PBEsol predicts that a neutral N vacancy defect (Vac_N) (site 3 of 4) in Ge2N4Si [Cc, no. 9] (28 atoms per supercell) (remark: doubtful) has a M_tot per cell of 1 μ_B.